Simulation summary

compound & method & remark & result \\
\hline
InGaZnO4(11-20) (R3m) covered by CuAl2(110) (I4/mcm) & r²SCAN+rVV10 & - & closest atomic contact across the interface 1.77 Å; interface dipole barrier 0.55 eV \\
Zr3O(0001) (R-3c)/Bi2MoO6(120) (Pca21) & r²SCAN+rVV10 with HSE06 band edges & this method failed a lab check: a barrier's change between two metals on one substrate & ΦBn 0.26 eV; ΦBp 2.79 eV \\
interface between TiN(001) and LiF(110) & r²SCAN+rVV10 with HSE06 band edges & - & ΦBn 4.66 eV \\
I41/a BaAu2O4(101) on C2/m Y2Si2O7(110) & r²SCAN+rVV10 & - & interface separation energy 0.97 J m-2; closest atomic contact across the interface 2.01 Å; interface dipole barrier -2.13 eV \\